orthorhombic ZnSiN2 (space group Pna21), N on Si's site by r2SCAN with HSE06 band edges => unpaired-spin count for q = +1 0.00, unpaired-spin count for q = 0 1, unpaired-spin count for q = -1 0.00, unpaired-spin count for q = -2 1, unpaired-spin count for q = -3 0.00
lisiguangite (BiCuPtS₃), Sn atom occupying a Bi lattice site (Sn_Bi) by r2SCAN with HSE06 band edges => unpaired-spin count for q = 0 1, unpaired-spin count for q = -1 0.00
γ-calcium orthosilicate (space group Pnma), O monovacancy (V_O), Wyckoff position 8d at (0.16, 0.56, 0.3) by r2SCAN with HSE06 band edges (remark: further charges may be stable) => unpaired-spin count for q = +2 0.00, unpaired-spin count for q = +1 1, unpaired-spin count for q = 0 0.00
ordered In₀.₇₅Al₀.₂₅P (space group P4̄3m), Mn atom occupying an In lattice site (Mn_In) by r2SCAN with HSE06 band edges => unpaired-spin count for q = +1 3, unpaired-spin count for q = 0 4, unpaired-spin count for q = -1 5